Simulation summary

Within DFT-r2SCAN, Ni2Pd2Ru4Si5Ge3 [Cm] is found to have a mean atomic volume of 13.9 Å³ per atom.

Within DFT-PBEsol, the (100) facet of ScGeSe [P4/nmm] (5.5-Å-thick slab) is found to have a specific surface energy of 1.29 J m-2.

Within rev-vdW-DF2, Sn2TiTe2Se4 [C2/m] is found to have a mean Se–neighbor distance (3 nearest neighbors) of 2.724 Å and a mean Te–neighbor distance (3 nearest neighbors) of 2.921 Å.

Within DFT-HSE06, the (11-20) facet of Ag3Te [P63/mmc] (9.2-Å-thick slab) is found to have a computed band gap of 0.00 eV.

Within DFT-PBEsol, the (10-10) facet of Mn2TiO6 [P-31m] (12.4-Å-thick slab) (remark: not the ground state) is found to have a net magnetization of 0.67 μB per atom.

Within HISS, the (100) facet of ZnAu2MgBa [I-4m2] (8.7-Å-thick slab) is found to have a computed band gap of 0.00 eV.

The (100) facet of InHg2CsSe4 [I222] (13.7-Å-thick slab) was studied in DFT-PBEsol, where its computed smallest valence-to-conduction band gap at the same k-point equals 1.626 eV.

The point defect Bi_Sc^{0} (next to 2 Bi, 1 Se and 3 Te) in BiSc4Te2Se [P2/m] (pure-element reservoirs, 32-atom supercell) was studied in PET-OMat-S (machine-learned potential) (remark: doubtful: this method may have relaxed the cell to another structure than the given one), where its E_form equals 2.96 eV.

Within DFT-r2SCAN, CuAuZr [P-6m2] is found to have a unit-cell parameter a of 4.472 Å and a c of 2.934 Å.

Within DFT (LDA), the (11-20) surface of Sc2Ag2C [R-3m] (9.7 Å film) is found to have an E_vac − EF of 3.34 eV.

Within DFT-HSE06, the (100) facet of Nb2ZrN [P4/nmm] (4.9-Å-thick slab) (remark: doubtful: it includes the strain energy of another functional's geometry) is found to have a specific surface energy of 2.40 J m-2.

The (110) facet of In2AuPd [P4/mmm] (4.7-Å-thick slab) was studied in DFT-PBEsol (remark: doubtful: the k-mesh, or the interpolation on it, may be too coarse), where its average DOS within approximately ±0.2 eV of the Fermi level equals 0.285 states/eV per atom.

Si substituting for Bi in Ca4BiTe2I [I4/mmm] (1 in 4) was studied in DFT-r2SCAN (remark: doubtful), where its substitution energy equals 2.38 eV.

Hg3CdTe4 [P-4m2] was studied in DFT-HSE06, where its computed largest energy gap near the Fermi level equals 0.246 eV and its computed HOMO-LUMO gap equals 0.246 eV.

Within r²SCAN+D3(BJ), Sn4S6SeTe [P3m1] is found to have an average DOS within approximately ±0.4 eV of the Fermi level of 0.148 states/eV per atom.

FeTi2O5 [Cmcm] was studied in DFT-r2SCAN, where its highest spin magnetic moment among all atomic sites equals 3.545 μ_B.

Within DFT-r2SCAN, Ta2Cu [Fmmm] is found to have a unit-cell parameter a of 3.582 Å, a lattice constant b of 4.241 Å, a c of 12.64 Å, a crystal density of 14.71 g/cm^3, an average nearest-neighbour interatomic distance of 2.698 Å and a mean Ta–neighbor distance (14 nearest neighbors) of 2.969 Å.

Yb2H2BrCl [P4mm] was studied in DFT-HSE06 (remark: doubtful: two programs disagree under PBEsol), where its computed band gap equals 2.74 eV.

Within DFT-r2SCAN, the point defect Co_Mg in wurtzite-derived Mg2PN3 (sublattice concentration 1/12) is found to have a substitution energy of 2.77 eV.

Within rMS-RPBEl, a neutral O vacancy (site 2 of 2) in IrAl2O6 [P42/mnm] (36-atom cell, from the pure elements) (remark: doubtful: it includes the strain energy of another functional's geometry) is found to have an E_form of 2.12 eV.

Al4Ir2Ru5CoTi4 [Imm2] (middle pair) was studied in DFT-r2SCAN, where its minimum Co–Co separation equals 4.254 Å.

Within DFT-HSE06, the point defect Zr_Hf in Al3Ti2Hf2 [Cmmm] (sublattice concentration 1/8) is found to have an average DOS within approximately ±0.4 eV of the Fermi level of 0.414 states/eV per atom.

Within WC, SrGe2O5 [P-1] (remark: doubtful: it includes the strain energy of another functional's geometry) is found to have an E_f of -2.12 eV per atom.

zinc germanate [I-42d] was studied in DD-PBE0, where its median energy of optical excitations equals 12.82 eV.